## [MoO(C$_{2}$H$_{3}$O$_{2}$)(OH)$_{2}$(H$_{2}$O)$_{2}$]⁰(aq), octahedral, doublet, ligand bound by 1 carboxyl O; ligand, in any protonation state: acetate
B3LYP-D4/C-PCM with 12 explicit outer waters results
Mo–O(ligand carboxyl) bond distance (mean): 2.092 Å
mean Mo=O distance: 1.687 Å
mean Mo–O(hydroxido) bond length: 1.956 Å
mean bond length ⟨Mo–O$_{w}$⟩: 2.212 Å
count of donated hydrogen bonds to outer-sphere water: 5
no. of H-bonds accepted from outer H₂O: 4

## [MoO$_{2}$(C$_{2}$HO$_{4}$)$_{2}$(C$_{2}$O$_{4}$)]2- (solvent: water), octahedral, singlet, ligand bound by 4 carboxyl O, protonated at carboxyl O ×2; ligand, in any protonation state: oxalate
B3LYP-D4/C-PCM with 12 explicit outer waters results
Mo–O(ligand carboxyl) bond distance (mean): 2.110 Å
mean Mo=O distance: 1.700 Å
count of donated hydrogen bonds to outer-sphere water: 0.00
no. of H-bonds accepted from outer H₂O: 8